## InGaZnO4 with an amorphous structure, Zn atom (bonded to 4 O; to 5 O without the defect; 2.19 Å from the defect) at an O vacancy holding one H (charge -1; as H on metal; the missing O was bonded to 2 In and 2 Zn; nearest metals Zn at 1.6 Å, Zn at 2.2 Å, In at 2.3 Å, In at 2.6 Å and Zn at 3.1 Å)
LAK on r2SCAN geometries results
remark: such values missed their lab check; a learned potential made the glass; it may ionize in a larger cell; metals trap two of the electrons, and in HSE06 such forms are almost never as stable as charge +1; includes a lasting rearrangement of the glass
⁶⁷Zn quadrupole coupling constant (C_Q): 19.5 MHz